Calculations on F<sub>2</sub>O<sub>4</sub>Rb<sub>5</sub>Sb (Amm2) with r2SCAN yield a hole effective mass along [100] of 1.8 m_0. Calculations on In<sub>5</sub>Pd<sub>2</sub>Zr<sub>4</sub> (P2/m) with r2SCAN yield an elastic stiffness C11 of 166 GPa, an elastic stiffness C12 of 55.9 GPa, an elastic stiffness C13 of 77.3 GPa, an elastic stiffness C22 of 131 GPa, an elastic stiffness C23 of 85.3 GPa and an elastic stiffness C33 of 178 GPa. Calculations on La<sub>2</sub>O<sub>5</sub>PtRa (P4/mbm) with r2SCAN yield a volume per atom of 16.1 A^3/atom. Calculations on Ag<sub>2</sub>Pd<sub>9</sub>Y (P4/mmm) with r2SCAN (remark: metallic, and in good metals electrons carry most of the heat) yield a ratio of bulk modulus to shear modulus of 3.26, a longitudinal elastic wave velocity (v<sub>l</sub>) of 4.42 km s⁻¹, a S-wave velocity V<sub>S</sub> of 2.06 km s⁻¹, a Debye velocity of 2.32 km s⁻¹, a Debye temperature θ<sub>D</sub> of 274 K and a κ<sub>ph</sub>,min of 0.75 W/m-K. With r2SCAN, we obtain for Au<sub>4</sub>In<sub>9</sub>Y<sub>11</sub> (Cmmm) a mean atoms-in-molecules (AIM) charge on Y of 1.55 e, a mean atoms-in-molecules (AIM) charge on Au of -1.82 e and a mean atoms-in-molecules (AIM) charge on In of -1.09 e. With r2SCAN, we obtain for LiCaGaN2 (P21/c) a number of 4s electrons per gallium atom in filled states of 0.8, a mean energy of the filled gallium 4s states measured from the valence band edge of -7.35 eV, a number of 4p electrons per gallium atom in filled states of 1.0, a mean energy of the filled gallium 4p states measured from the valence band edge of -2.88 eV, a number of 2p electrons per nitrogen atom in filled states of 4.6 and a mean energy of the filled nitrogen 2p states measured from the valence band edge of -1.86 eV. With r2SCAN, we obtain for Au<sub>3</sub>GaPd<sub>4</sub> (I4/mmm) an absorptive part of the interband relative permittivity at 0.5 eV of 135, an absorptive part of the interband relative permittivity at 0.75 eV of 79, an absorptive part of the interband relative permittivity at 1 eV of 40, an absorptive part of the interband relative permittivity at 1.25 eV of 35, an absorptive part of the interband relative permittivity at 1.5 eV of 26 and an absorptive part of the interband relative permittivity at 2 eV of 18. With r²SCAN+rVV10, we obtain for AlP<sub>3</sub>Sr<sub>3</sub> (Pnma) a K<sub>0</sub> of 48 GPa.